Simulation summary

clean ruthenium (0001) surface, bis(acetylacetonato)dicarbonylruthenium adsorbed on a full inhibitor layer of acetic acid (bound by AcOH → C2H3O2* + ½ H2; 7.6 per nm²), less one molecule per cell,, surface cell area 1.57 nm² | r2SCAN+rVV10 | shortest distance from the molecule's H to an inhibitor's O: 2.12 Å | height of the precursor's Ru above the undisturbed layer's top heavy atom: 3.4 Å | net Bader charge of the adsorbed molecule: -0.01 e